Computed values

Sc3AlAsS3 (Immm) by DFT (PBEsol) => heat of formation -1.51 eV/atom
orthorhombic Pb$_3$SeO$_4$I$_2$ (No. 38) by HSE06 hybrid DFT => theoretical minimum vertical band gap 2.596 eV, hole effective mass m$_h$* harmonically averaged over directions 0.734 m_0
orthorhombic Pt$_2$PdGe (No. 69), lattice parameters set to Pt$_2$NiGe values by HSE06 hybrid DFT (remark: doubtful: the average over energy may be far from the value at the Fermi level itself, and can even change the other way) => electronic DOS in a window of about ±0.2 eV centered on the Fermi energy 0.158 states/eV per atom
tetragonal KRbRuS$_2$Cl$_4$ (No. 119) by r2SCAN meta-GGA (remark: doubtful) => ε$_∞$ (isotropic average) 6.041, long-wavelength refractive index n$_∞$ averaged over polarisation directions 2.458
rhombohedral CaYTeSe (No. 160) by r2SCAN meta-GGA => electrical resistivity at 300 K 42.6 uOhm cm
rhombohedral Cs$_3$K$_2$AuSb$_2$ (No. 166), (0001) biaxial strain, ε = +1.2% by PET-OMAD-S (machine-learned potential) => strain energy E$_s$ 1.367 meV per atom, mean biaxial stress (tension positive) 0.451 GPa
monoclinic ScGaAl$_2$N$_4$ (No. 10) by DFT (PBEsol) (remark: without LO-TO splitting) => highest-frequency Γ mode without LO–TO splitting 717 cm^-1
tetragonal MgBe$_2$ZnS$_4$ (No. 111), (001) biaxial strain, ε = -1% by DFT (PBEsol) => mean atomic volume 17.1 Å^3/atom
MgScNS (P4/mmm) by PBEsol+D3(BJ)-ATM => highest Γ-point phonon frequency of the simulation cell 523.3 cm^-1
monoclinic NbAgAu$_3$ (No. 8) by PET-OMat-S (machine-learned potential) => heat of formation 0.00 eV/atom
rhombohedral Lu$_2$C$_3$N$_6$ (No. 155), (10-10) biaxial strain, ε = +2.25% by PET-MAD-S 1.6 (machine-learned potential) => strain energy E$_s$ 7.219 meV per atom, mean biaxial stress (tension positive) 3.458 GPa
HfTi3O8 (P2/m) by GAM => heat of formation -2.67 eV/atom